TaTi3C2As2 (space group P3m1, no. 156) by r2SCAN meta-GGA → imaginary part of the interband dielectric function at 0.5 eV 54, imaginary part of the interband dielectric function at 0.75 eV 36, imaginary part of the interband dielectric function at 1 eV 29, imaginary part of the interband dielectric function at 1.25 eV 26, imaginary part of the interband dielectric function at 1.5 eV 24, imaginary part of the interband dielectric function at 2 eV 17
Ga3CuY3Ge2 (space group P-62m, no. 189) by r2SCAN meta-GGA → imaginary part of the interband dielectric function at 3 eV 19, imaginary part of the interband dielectric function at 5 eV 6.9
Al6AuSr (space group P4/mmm, no. 123) by r2SCAN meta-GGA → imaginary part of the interband dielectric function at 3 eV 23, imaginary part of the interband dielectric function at 5 eV 3.9
Al3Sc3C (space group Fd-3m, no. 227) by r2SCAN meta-GGA → imaginary part of the interband dielectric function at 3 eV 17, imaginary part of the interband dielectric function at 5 eV 8.7
Ru3Hf3GeSi2 (space group P-62m, no. 189) by r2SCAN meta-GGA → imaginary part of the interband dielectric function at 3 eV 20, imaginary part of the interband dielectric function at 5 eV 9.0
Sr3AuSn3Bi2 (space group P-62m) by r²SCAN+rVV10 → imaginary part of the interband dielectric function at 3 eV 11, imaginary part of the interband dielectric function at 5 eV 6.7
AlPt5Nb (space group P4/mmm, no. 123) by r2SCAN meta-GGA → imaginary part of the interband dielectric function at 3 eV 27, imaginary part of the interband dielectric function at 5 eV 7.9
Sn2Mg2Ca (space group P4/nmm, no. 129) by r2SCAN meta-GGA → imaginary part of the interband dielectric function at 3 eV 22, imaginary part of the interband dielectric function at 5 eV 4.7
Al2Pt8Ge (space group C2/m, no. 12) by r2SCAN meta-GGA → imaginary part of the interband dielectric function at 0.5 eV 82, imaginary part of the interband dielectric function at 0.75 eV 54, imaginary part of the interband dielectric function at 1 eV 44, imaginary part of the interband dielectric function at 1.25 eV 36, imaginary part of the interband dielectric function at 1.5 eV 30, imaginary part of the interband dielectric function at 2 eV 21
ZnRhCaSi2 (space group I-4m2, no. 119) by r2SCAN meta-GGA → imaginary part of the interband dielectric function at 3 eV 12, imaginary part of the interband dielectric function at 5 eV 7.0
NiMo2TiP4 (space group P-3m1, no. 164) by r2SCAN meta-GGA → imaginary part of the interband dielectric function at 0.5 eV 51, imaginary part of the interband dielectric function at 0.75 eV 40, imaginary part of the interband dielectric function at 1 eV 30, imaginary part of the interband dielectric function at 1.25 eV 26, imaginary part of the interband dielectric function at 1.5 eV 23, imaginary part of the interband dielectric function at 2 eV 17
Ru3FeSc2 (space group R-3m, no. 166) by r2SCAN meta-GGA → imaginary part of the interband dielectric function at 3 eV 16, imaginary part of the interband dielectric function at 5 eV 9.1